Crystal  Symmetry  System  Functional  Result
hexagonal V2WMoS8  P-6m2  +2% strain applied along the [1-100] axis  PBE+D3(BJ)  electronic DOS in a window of about ±0.4 eV centered on the Fermi energy 0.290 states/eV per atom; spin polarization around the Fermi energy -21.61 %; largest local magnetic moment (spin contribution) 0.628 μ_B; strain energy per atom 4.100 meV per atom; uniaxial normal stress (compression negative) 3.839 GPa
GeSe  Fm-3m  on the lattice of SnSe  DFT-PBEsol  average nearest-neighbor distance 2.973 Å; average Ge-site bond length (6 nearest neighbors) 2.973 Å